{"formula": "Na3NiPd3O8", "sg": "C2/m", "xc": "r2SCAN+U", "total magnetic moment per atom [μ_B/atom]": 0.0}